Calculated properties

formula & symmetry & case & theory & calculated electronic band gap [eV] \\
\hline
monoclinic Ni$_{10}$Mg$_{2}$As$_{3}$P & C2 & +1.5% biaxial strain in the (010) plane & HSEsol & 0.0 \\
hexagonal CuAuBa$_{2}$As$_{2}$ & P$\bar{6}$m2 & - & DFT-HSE06 & 0.0 \\
La2FeIr4Sn3 & P-4m2 & on the lattice of La2FeIr4Ge3 & optB86b-vdW & 0.0 \\
tetragonal ScTa$_{2}$Mg$_{2}$ & I4/mmm & - & N12-SX & 0.0 \\